With DFT-PBEsol, we obtain for BaSnHgO2Cl2 (space group #8) (same cell size and shape as SnPbHgO2Cl2) a mean nearest-neighbour (NN) spacing of 2.404 Å and a mean distance d_avg of the 3 nearest atoms from the Ba site of 2.634 Å. Calculations on TiIr2Au (space group #123) with r2SCAN+SOC yield a formation energy of -0.5 eV/atom.